monoclinic PdSeS (P21) (gap: HSE06, wavelength: 2000, thickness: 500) was studied in r2SCAN+rVV10 with independent particles and HSE06's gap, at 2000 nm, where its refractive index at 2000 nm (for photon energies below the direct gap) equals 3.38 and its optical birefringence at λ = 2000 nm (provided ħω is below the direct bandgap) equals 0.938.